First-principles data

compound & symmetry & functional & highest LO frequency of the IR-active modes [cm^-1] \\
\hline
K$_6$MnS$_4$ & P6$_3$mc & r²SCAN+rVV10 and HSE06 & 296 \\
Gd3MnAlS7 & P63 & r²SCAN and HSE06 & 496 \\